Calculated properties

Task: estimate the r2SCAN0 result for Sr24Hf5VO36 (space group P-1).
Answer: formation energy from the elements -3.19 eV per atom

Q: What does DFT-r2SCAN give for AsBeLi (space group P4/nmm, tetragonal)?
A: The formation energy from the elements is -0.58 eV per atom.